the gas-phase ion-pair formation e⁻ + MnCp(C2Me2)(CO) → MnCp(CO)⁻ + MeC≡CMe⁺ + e⁻ (C2Me2: 2-butyne) was studied in PBE0-D3(BJ)//ωB97X-D3(BJ) (remark: not checked against measurements; a ground state's spin is unsure), where its thermochemical threshold E$_{th}$(0 K) equals 9.54 eV.